| Crystal | Symmetry | System | Functional | Remark | Result |
|---|---|---|---|---|---|
| LiSn(NH$_{2}$)$_{3}$ | P2$_{1}$/c | - | r2SCAN+rVV10 | - | layer spacing in the crystal 5.65 Å; shortest contact between layers 2.20 Å |
| GeAsTe3 | P-31m | (0001) surface, ending in 3 Te over Ge, from the bulk band edges | hybrid DFT (HSE06) | - | electron affinity 4.3 eV |
| Te2O3F2 | P-1 | interstitial Te, in the growth that favours it most | r2SCAN+rVV10 with HSE06 band edges | further charges may be stable | formation energy with Fermi level at valence band top (charge +6) -6.38 eV; formation energy with Fermi level at valence band top (charge +5) -4.75 eV; formation energy with Fermi level at valence band top (charge +4) -4.46 eV; formation energy with Fermi level at valence band top (charge +2) -1.20 eV; formation energy with Fermi level at valence band top (charge +1) 1.52 eV; formation energy with Fermi level at valence band top (charge 0) 3.45 eV |
| MgAs$_{2}$ | I4$_{1}$22 | H interstitial defect (H$_\text{i}$) | hybrid DFT (HSE06) | - | transition level above valence band (+1/-1) 1.20 eV; transition level below conduction band (+1/-1) 0.29 eV |
| Ba2Ga6O11 | Pnnm | Sn on Ga's site, site 2c at 0 0.5 0 | hybrid DFT (HSE06) | - | transition level above valence band (+1/0) 4.51 eV; transition level below conduction band (+1/0) 0.03 eV |
| Ca3Au2Ga4 | C2/m | (20-1) surface, ending in Ca over Au and, on the other side, ending in Au over Ca | DFT (r2SCAN) | - | mean surface energy 1.05 J/m²; mean tensile surface stress averaged over directions 0.1 N/m |
| spinel CdSc$_{2}$Se$_{4}$ | - | Co incorporated on the Sc sublattice (Co$_\text{Sc}$) | hybrid DFT (HSE06) | - | transition level above valence band (0/-1) 0.18 eV; transition level below conduction band (0/-1) 1.17 eV |
| TaTeSe | P3m1 | - | r2SCAN+rVV10 | - | calculated layer band gap 0.00 eV |